Ga4Sb2SnTe (#121), Bi_Te center, 1 in 4 by HSE06 -> theoretical largest eigenvalue gap in the neighborhood of the Fermi level 0.350 eV, theoretical energy gap between occupied and unoccupied states 0.000 eV